crystal  space group  method  result
BaSrBi₂S₅  #8  r2SCAN  mean distance from Ba to its 7 nearest neighbours 3.230 Å; mean distance from Sr to its 7 nearest neighbours 3.162 Å
Ba₃SrMg₂As₄  #8  r2SCAN  mean distance from Ba to its 7 nearest neighbours 3.448 Å; mean distance from Sr to its 7 nearest neighbours 3.258 Å
BaIn₂O₄  #11  r2SCAN  mean distance from Ba to its 7 nearest neighbours 2.783 Å
BaSr2NiO4  C2/c  HSE06  mean distance from Ba to its 7 nearest neighbours 2.744 Å; mean distance from Sr to its 7 nearest neighbours 2.669 Å
BaSrH₃Br  #12  r2SCAN  mean distance from Ba to its 7 nearest neighbours 2.722 Å; mean distance from Sr to its 7 nearest neighbours 2.629 Å
BaSr₅Ni₂O₈  #5  HSE06  mean distance from Ba to its 7 nearest neighbours 2.728 Å; mean distance from Sr to its 7 nearest neighbours 2.650 Å